B2GP-PLYP-D3(BJ)//ωB97X-D3(BJ) gives the gas-phase dissociative electron attachment e⁻ + SnBrI2 → SnBrI⁻ + I (remark: not checked against measurements) a thermochemical threshold energy at 0 K of -0.81 eV.
ωB97X-D3(BJ) predicts that gaseous AlH2(OEt) (name: ethoxodihydridoaluminium) has a Al-H distance (center to ligand) of 1.582 Å, a Al-O distance of 1.690 Å, a H-Al-H angle of 125 degrees, a smallest H-Al-O angle of 117 degrees and a largest H-Al-O angle of 119 degrees.